DFT results

ZrSi (Cmcm) | r2SCAN + defect scattering theory (remark: not checked against measurements; may not be converged with the cell's size) | off-stoichiometry residual resistivity coefficient per at.% Zr excess, for Zr-rich material with V_Si vacancies at low defect concentration 73.2 micro-ohm cm